First-principles data

With r2SCAN+rVV10, we obtain for a SrMg₂As₂(101̄1)/PbBrF(001) junction a work of separation W_sep of 0.400 J m-2, a shortest nearest-neighbor distance across the interface of 2.66 Å and an interfacial dipole shift of -0.630 eV. Calculations on 1L-MoTe₂ in contact with Cr(110) with r2SCAN+rVV10 yield an unrelaxed work of separation W_sep of 1.65 J m-2, a vertical separation dz at the interface of 2.46 Å, a work function Φ of the contact of 4.92 eV and an E_vac(with sheet) − E_vac(without sheet) of -0.584 eV. Calculations on a Mg(0001)/Nb₃Pt(111) junction with r2SCAN+rVV10 yield a work of separation W_sep of 2.63 J m-2, a shortest nearest-neighbor distance across the interface of 2.52 Å and a Φ(Mg) − Φ(Nb₃Pt) of -0.113 eV. With r2SCAN, we obtain for the CoHf/a-ZrO₂ interface (remark: a learned potential made the glass) a metal work function after separation from the dielectric of 3.66 eV and an unrelaxed work of separation of 3.41 J m-2. With r2SCAN+rVV10 with HSE06 band edges, we obtain for CuInSe₂(103) with a LaOS(110) overlayer a valence band lineup (LaOS measured from CuInSe₂) of 0.0424 eV and a conduction band lineup (LaOS measured from CuInSe₂) of 1.81 eV. With r2SCAN+rVV10, we obtain for a film of Au(111) on LiTaO₃(101̄0) (lithium niobate structure) a film–substrate separation of 2.19 Å. With r2SCAN+rVV10, we obtain for an In(101)/monoclinic MoO₂(010) junction, fit 2 a work of separation W_sep of 0.903 J m-2, a shortest nearest-neighbor distance across the interface of 2.22 Å and a Φ(In) − Φ(MoO₂) of -2.14 eV. Calculations on CuGaS₂(110) with a ScPtSb(110) overlayer with r2SCAN+rVV10 with HSE06 band edges yield a valence band lineup (ScPtSb measured from CuGaS₂) of 1.14 eV and a conduction band lineup (ScPtSb measured from CuGaS₂) of -0.270 eV. With r2SCAN, we obtain for anti-Ruddlesden–Popper Ca4As2O (I4/mmm) a heat of formation of -1.95 eV per atom. With HSE06 with spin–orbit coupling, we obtain for Ge/Si0.03125Ge0.84375Sn0.125 on Si0.03125Ge0.84375Sn0.125(001) a conduction band lineup (Si₀.₀₃₁₂₅Ge₀.₈₄₃₇₅Sn₀.₁₂₅ measured from Ge) of -0.0530 eV, a valence band lineup (Ge measured from Si₀.₀₃₁₂₅Ge₀.₈₄₃₇₅Sn₀.₁₂₅) of -0.0123 eV, a calculated band gap Eg of Ge of 0.427 eV and a calculated band gap Eg of Si₀.₀₃₁₂₅Ge₀.₈₄₃₇₅Sn₀.₁₂₅ of 0.362 eV. Calculations on P-6m2 WN(10-10) on I4/mmm Ca4Bi2O(001) with r2SCAN+rVV10 yield a shortest nearest-neighbor distance across the interface of 2.53 Å and an interfacial dipole shift of 0.954 eV. Calculations on SnSe2 on Bi2Te2Se with HSE06 with r2SCAN's spin-orbit shift yield a calculated band gap Eg of SnSe₂ of 1.45 eV. With r2SCAN+rVV10, we obtain for a MgF₂(100)/La₃TaO₇(001) junction a work of separation W_sep of 0.798 J m-2, a shortest nearest-neighbor distance across the interface of 2.01 Å and an interfacial dipole shift of 2.09 eV. Calculations on Sr₂GeSe₄(100) with a cubic GeTe(110) overlayer, fit 2 with r2SCAN+rVV10 with HSE06 band edges yield a valence band lineup (GeTe measured from Sr₂GeSe₄) of 1.80 eV and a conduction band lineup (GeTe measured from Sr₂GeSe₄) of -0.547 eV. With r2SCAN+rVV10 with HSE06 band edges, we obtain for NiBr₂(0001) covered by Cu(110) (remark: this method failed a lab check: a barrier's change between two metals on one substrate) a φBn of 1.05 eV and a φBp of 2.23 eV. Calculations on Cmcm Sr2Ta2O7(010) on F-43m ZnSe(110) with r2SCAN+rVV10 with HSE06 band edges yield a valence band lineup (Sr₂Ta₂O₇ measured from ZnSe) of -2.70 eV and a conduction band lineup (Sr₂Ta₂O₇ measured from ZnSe) of -0.682 eV.